Simulation summary

| Crystal | Space group | Functional | Result |
|---|---|---|---|
| MgHf2RhPt2Sb3 | P3m1 | r2SCAN meta-GGA | mass per unit volume 10.91 g/cm³; energy above the convex hull of competing phases 18 meV per atom; crystal binding energy relative to isolated atoms 5.29 eV atom⁻¹ |
| Ac-In compound AcIn3 | P63/mmc | r2SCAN+rVV10 | mass per unit volume 8.25 g/cm³; energy above the convex hull of competing phases -45 meV per atom; crystal binding energy relative to isolated atoms 3.50 eV atom⁻¹; total DOS at the Fermi energy 0.30 per eV per atom |
| Rb2Ru2Re4Te11 | C2/c | r2SCAN meta-GGA | mass per unit volume 7.44 g/cm³; energy above the convex hull of competing phases 80 meV per atom; crystal binding energy relative to isolated atoms 4.01 eV atom⁻¹ |
| vanadium tungsten oxide VWO4 | I41md | r2SCAN+U | mass per unit volume 7.57 g/cm³; energy above the convex hull of competing phases 22 meV per atom |